Calculated properties

When In2PAs (P3m1, no. 156) (+3% isotropic strain within the (0001) plane) is calculated with r2SCAN meta-GGA, the strain component in the direction normal to (0001) is -1.671 %. We ran DFT (PBEsol) on ScBi2FeO6 (R3, no. 146) (-0.5% isotropic strain within the (0001) plane) and found that its strain component in the direction normal to (0001) is 0.455 %. We ran DFT (PBEsol) on GeBiSbTe4 (R3m) (-2% biaxial strain in the (0001) plane) and found that its strain component in the direction normal to (0001) is 2.387 %. We ran DFT (PBEsol) on Nb3Mo3Al2 (R32, no. 155) (+2% isotropic strain within the (0001) plane) and found that its strain component in the direction normal to (0001) is -1.869 %. When δ-FeSe (+1.5% isotropic strain within the (0001) plane) is calculated with DFT (PBE), the strain component in the direction normal to (0001) is -0.765 %. When VCrMo2N4 (P-3m1) (-1.2% biaxial strain in the (0001) plane) is calculated with DFT (PBE) (remark: doubtful), the strain component in the direction normal to (0001) is 0.613 %. When Sn2Pb3Si3 (R3m, no. 160) (+1% isotropic strain within the (0001) plane) is calculated with DFT (PBE), the strain component in the direction normal to (0001) is -0.501 %. We ran r2SCAN meta-GGA on CsTaS3 (P63mc) (-2% biaxial strain in the (0001) plane) and found that its strain component in the direction normal to (0001) is 0.220 %. When WRh3 (P6_3/mmc, no. 194) (+2% isotropic strain within the (0001) plane) is calculated with DFT (PBE), the strain component in the direction normal to (0001) is -1.411 %. We ran DFT-LDA on Ge5Si3 (R3m) (+3% biaxial strain in the (0001) plane) and found that its strain component in the direction normal to (0001) is -1.155 %. We ran DFT (PBE) on Li2TaNbO6 (R-3) (+1.5% biaxial strain in the (0001) plane) and found that its strain component in the direction normal to (0001) is -1.038 %. We ran DFT (PBE) on GeSi5C5Sn (R3) (+2% biaxial strain in the (0001) plane) and found that its strain component in the direction normal to (0001) is -0.379 %. When Co2NiSi6 (P-3m1, no. 164) (-1.2% isotropic strain within the (0001) plane) is calculated with DFT (PBEsol), the strain component in the direction normal to (0001) is 0.939 %. We ran DFT (PBEsol) on Ga5As2Sb3 (R3m, no. 160) (-1% isotropic strain within the (0001) plane) and found that its strain component in the direction normal to (0001) is 0.489 %. When HfMoN2 (P-6m2) (-4.5% biaxial strain in the (0001) plane) is calculated with DFT (PBE), the strain component in the direction normal to (0001) is 2.839 %. We ran r2SCAN+rVV10 on Ge2SbInTe5 (P3m1) (-2.4% biaxial strain in the (0001) plane) and found that its strain component in the direction normal to (0001) is 3.269 %. We ran DFT (PBE) on MgCd3Zn2S6 (P3m1) (-2% biaxial strain in the (0001) plane) and found that its strain component in the direction normal to (0001) is 1.463 %. When K2NaCl3 (P-3m1, no. 164) (-1.5% isotropic strain within the (0001) plane) is calculated with DFT (PBEsol), the strain component in the direction normal to (0001) is 1.436 %. We ran DFT (PBEsol) on LiScS2 (R-3m) (-3% biaxial strain in the (0001) plane) and found that its strain component in the direction normal to (0001) is 1.755 %. We ran DFT (PBE) on YScInN3 (P-3m1, no. 164) (+2% isotropic strain within the (0001) plane) and found that its strain component in the direction normal to (0001) is -0.982 %. We ran PBE+D3(BJ) on InGa3Se2S2 (P3m1, no. 156) (+1.2% isotropic strain within the (0001) plane) and found that its strain component in the direction normal to (0001) is -0.692 %. When FePd (R-3m, no. 166) (-2% isotropic strain within the (0001) plane) is calculated with DFT (PBEsol), the strain component in the direction normal to (0001) is 1.375 %. When WMoS2Se2 (P-6m2, no. 187) (-1.5% isotropic strain within the (0001) plane) is calculated with PBE+D3(BJ), the strain component in the direction normal to (0001) is 0.541 %. When HfTe2 (P-3m1, no. 164) (-2% isotropic strain within the (0001) plane) is calculated with PBE+D3(BJ), the strain component in the direction normal to (0001) is 1.063 %. When Na2BiSbO6 (R3) (+0.5% biaxial strain in the (0001) plane) is calculated with r2SCAN meta-GGA, the strain component in the direction normal to (0001) is -0.353 %. When h-BN (P63/mmc) (+0.75% biaxial strain in the (0001) plane) is calculated with rev-vdW-DF2, the strain component in the direction normal to (0001) is 0.128 %. We ran DFT (PBEsol) on α-quartz SiO2 (P3221) (+2% biaxial strain in the (0001) plane) and found that its strain component in the direction normal to (0001) is -0.254 %. We ran DFT (PBE) on GaAlN2 (P3m1, no. 156) (-1.6% isotropic strain within the (0001) plane) and found that its strain component in the direction normal to (0001) is 0.748 %. We ran rev-vdW-DF2 on PbZnS2 (R-3m) (-1.5% biaxial strain in the (0001) plane) and found that its strain component in the direction normal to (0001) is 1.812 %. We ran DFT (PBEsol) on CdZn3S4 (P3m1) (+1.5% biaxial strain in the (0001) plane) and found that its strain component in the direction normal to (0001) is -1.018 %. When WNb3S7Se (P3m1, no. 156) (-0.5% isotropic strain within the (0001) plane) is calculated with PBE+D3(BJ), the strain component in the direction normal to (0001) is 0.159 %. When GaAlSb2 (R3m, no. 160) (+1% isotropic strain within the (0001) plane) is calculated with DFT (PBE), the strain component in the direction normal to (0001) is -0.476 %.